[optPBE-vdW] YSc2Rh3 [P4/mmm, #123], neutral Rh antisite on the Y site, 24-atom supercell, referenced to the pure elements (remark: doubtful: it includes the strain energy of another functional's geometry): formation energy = 1.57 eV
[r²SCAN+rVV10] SiC (silicon carbide) [Amm2, #38], neutral missing C atom (next to 4 Si), supercell size: 48 atoms, chemical potential limit: C-rich: formation energy = 2.10 eV
[GGA-PBEsol] Ti5Si [R32, #155], neutral missing Si atom, supercell size: 24 atoms, chemical potential limit: Ti-rich: formation energy = 2.43 eV
[PET-OMAD-S (machine-learned potential)] CaZnGe [P31m, #157], neutral Zn antisite on the Ge site (3-fold site), 27-atom supercell, referenced to the pure elements: formation energy = 1.29 eV
[DFT-LDA] GeS [Amm2], neutral Ge vacancy (4-fold site), 24-atom cell, Ge-rich (remark: doubtful: it includes the strain energy of another functional's geometry): formation energy = 1.48 eV
[MACE-MPA-0 (machine-learned potential)] TiPt2SSe5 [P3m1, #156], neutral missing Se atom (site 2 of 5), 36-atom supercell, referenced to the pure elements (remark: doubtful: it includes the strain energy of another functional's geometry): formation energy = 1.48 eV
[r²SCAN] Ti2VB2 [P4/mbm, #127], neutral Ti antisite on the vanadium site, 30-atom supercell, referenced to the pure elements: formation energy = 0.31 eV
[r²SCAN] Ni5Cu7 [Pmm2, #25], neutral missing Ni atom (site 4 of 5), supercell size: 48 atoms, chemical potential limit: Ni-rich: formation energy = 1.51 eV
[r²SCAN] MnBiS2Cl [Pnma], neutral Cl vacancy, 40-atom cell, from the pure elements (remark: not the ground state): formation energy = 3.59 eV
[HSE] Nb4AgSnC2 [P-6m2], neutral Sn interstitial, 32-atom cell, from the pure elements (remark: doubtful: it includes the strain energy of another functional's geometry): formation energy = -0.11 eV
[GGA-PBEsol] IrCu2Al9 [P4/mmm, #123], neutral Al antisite on the Cu site, 48-atom supercell, referenced to the pure elements: formation energy = 0.19 eV
[SevenNet-l3i5 (machine-learned potential)] SrMgCu2Si2 [P-3m1, #164], neutral Cu antisite on the Mg site, 24-atom supercell, referenced to the pure elements: formation energy = 0.70 eV
[r²SCAN+SOC] LaScAl2 [Fm-3m, #225], neutral missing Sc atom, 32-atom supercell, referenced to the pure elements (remark: doubtful): formation energy = 2.14 eV
[DFT-LDA] ordered GaTe0.25S0.75 [P3m1, #156], neutral Te antisite on the Ga site (site 4 of 4), 32-atom supercell, referenced to the pure elements (remark: doubtful: it includes the strain energy of another functional's geometry): formation energy = 3.18 eV
[MACE-MPA-0 (machine-learned potential)] YSc2AlN4 [R-3m, #166], neutral Sc antisite on the Y site, 32-atom supercell, referenced to the pure elements: formation energy = -0.88 eV
[r²SCAN] Rb2SeF4Br2 [I4/mmm, #139], neutral missing Br atom, 36-atom supercell, referenced to the pure elements: formation energy = 1.52 eV
[BEEF-vdW] La2Cu3GaGe4 [P-4m2], neutral Ga-on-Ge antisite (site 2 of 3), 30-atom cell, from the pure elements (remark: doubtful: it includes the strain energy of another functional's geometry): formation energy = -0.10 eV
[AM05] Ge7S2SeTe4 [Cm, #8], neutral missing S atom (site 1 of 2), 42-atom supercell, referenced to the pure elements (remark: doubtful: it includes the strain energy of another functional's geometry): formation energy = 1.85 eV
[r²SCAN+D4] vacancy-ordered double perovskite cesium tellurium bromide, neutral missing Br atom, 36-atom supercell, referenced to the pure elements: formation energy = 1.83 eV
[r²SCAN] MgZnSSe [P63mc], neutral Mg vacancy, 32-atom cell, from the pure elements: formation energy = 5.97 eV
[WC] KInH [R-3m], neutral Kr interstitial, 24-atom cell, from the pure elements (remark: doubtful: it includes the strain energy of another functional's geometry): formation energy = 0.38 eV
[HSE] Zn6S5Se [C222, #21], neutral missing S atom (site 2 of 3), 24-atom supercell, referenced to the pure elements: formation energy = 3.92 eV
[r²SCAN+SOC] RhPtPdSn [Pmmm], neutral Rh-on-Sn antisite, 32-atom cell, from the pure elements (remark: doubtful: it includes the strain energy of another functional's geometry): formation energy = 2.32 eV
[HSE] CuGe [P63/mmc], neutral Cu-on-Ge antisite, 32-atom cell, Ge-rich (remark: doubtful: it includes the strain energy of another functional's geometry): formation energy = 0.05 eV
[HSE] Y6RhTe2 [P31m, #157], neutral native Te interstitial, 27-atom supercell, referenced to the pure elements (remark: doubtful: it includes the strain energy of another functional's geometry): formation energy = -0.63 eV
[AM05] ScMnAlS4 [Imma], neutral Sc-on-Mn antisite, 28-atom cell, from the pure elements (remark: doubtful: it includes the strain energy of another functional's geometry): formation energy = -3.52 eV
[SCAN+rVV10] TiMo5Ir2 [P-4m2], neutral Ir vacancy, 32-atom cell, from the pure elements (remark: doubtful: it includes the strain energy of another functional's geometry): formation energy = 4.67 eV
[r²SCAN+D4] MgCd2Zn3Te6 [Pmm2, #25], neutral missing Zn atom (site 3 of 3), 24-atom supercell, referenced to the pure elements: formation energy = 2.91 eV
[optB88-vdW] HfSnS4 [C2/m, #12], neutral native Hf interstitial, 36-atom supercell, referenced to the pure elements (remark: doubtful: it includes the strain energy of another functional's geometry): formation energy = -3.98 eV
[r²SCAN+SOC] Ti3TaGe2Si6 [C222], neutral Si vacancy (14-fold site), 24-atom cell, from the pure elements (remark: doubtful: it includes the strain energy of another functional's geometry): formation energy = 2.22 eV
[MACE-MPA-0 (machine-learned potential)] PtPd2Te6 [P-3m1, #164], neutral C in an interstitial position, 36-atom supercell, referenced to the pure elements: formation energy = 3.85 eV
[MACE-MPA-0 (machine-learned potential)] Sr2ZnAsBi [P21/m, #11], neutral Zn antisite on the Sr site (3-fold site), 30-atom supercell, referenced to the pure elements: formation energy = 2.24 eV